Within MACE-MPA-0 (machine-learned potential), CdHg4Se4Te in I-4m2, no. 119 is found to have a ΔE_f of -0.3 eV per atom.